Simulation summary

Compound	System	Method	Remark	Result
amorphous Ga-Zn oxide (Ga:Zn = 1:5)	H that isn't a hydroxyl's at interstitial H (charge 0; with a neutral H atom or a hole on O)	HSE06 on r2SCAN geometries	a learned potential made the glass; such forms are almost never the stable ones; some sites aren't minima in HSE06; some sites ionize in HSE06	mean ¹H A_iso over 9 sites 658 MHz; ¹H hyperfine Fermi contact term (minimum over 9 sites) 461 MHz; highest isotropic hyperfine constant a_iso of ¹H across 9 sites 829 MHz; 1σ width of the distribution of ¹H isotropic hyperfine couplings over 9 sites 135 MHz
In-Ga-Zn oxide (amorphous, 2:1:2 metal atomic ratio)	H atom (neighbours Zn at 1.75 Å (which has 4 O), Zn at 1.82 Å (3 O); nearest O at 2.33 and 2.44 Å) with the most spin in its sphere at interstitial H (charge 0; as H on metal; nearest metals Zn at 1.7 Å, Zn at 1.8 Å, In at 2.9 Å, In at 3.3 Å and In at 3.5 Å)	HSE06 on r2SCAN geometries	a learned potential made the glass; the structure isn't a minimum in HSE06; this form is never the stable one in HSE06	Fermi contact term of the ¹H hyperfine interaction 866 MHz; principal hyperfine parameter Aii of ¹H (smallest in magnitude) 863 MHz; principal value of A(¹H) with the second-largest magnitude 865 MHz; A_max(¹H) (hyperfine principal value of largest magnitude) 870 MHz
In-Ga-Zn oxide (amorphous, 2:3:1 metal atomic ratio)	H atom (neighbours In at 1.98 Å (which has 5 O), In at 2.00 Å (5 O); nearest O at 2.46 and 2.60 Å) at an O vacancy holding one H (charge 0; as H on metal; the missing O was bonded to 1 In and 2 Ga; nearest metals Ga at 1.8 Å, Ga at 1.9 Å, In at 2.2 Å, Ga at 3.5 Å and Ga at 3.8 Å)	r²SCAN	not checked against measurements; a learned potential made the glass; this form is never the stable one in HSE06	Fermi contact term of the ¹H hyperfine interaction 79.3 MHz; principal hyperfine parameter Aii of ¹H (smallest in magnitude) 75.6 MHz; principal value of A(¹H) with the second-largest magnitude 76.3 MHz; A_max(¹H) (hyperfine principal value of largest magnitude) 86.1 MHz
In-Ga-Zn oxide (amorphous, 1:4:1 metal atomic ratio)	H atom (neighbours Zn at 1.67 Å (which has 3 O), Zn at 2.05 Å (4 O), In at 2.15 Å (5 O); nearest O at 2.60 and 2.61 Å) at an O vacancy holding one H (charge 0; as H on metal; the missing O was bonded to 1 In, 1 Ga and 2 Zn; nearest metals Zn at 1.7 Å, Zn at 1.9 Å, Ga at 2.2 Å, In at 2.4 Å and Ga at 3.5 Å)	LAK on r2SCAN geometries	not checked against measurements; a learned potential made the glass; this form is never the stable one in HSE06	Fermi contact term of the ¹H hyperfine interaction 2.1 MHz; principal hyperfine parameter Aii of ¹H (smallest in magnitude) 0.9 MHz; principal value of A(¹H) with the second-largest magnitude 1.4 MHz; A_max(¹H) (hyperfine principal value of largest magnitude) 3.9 MHz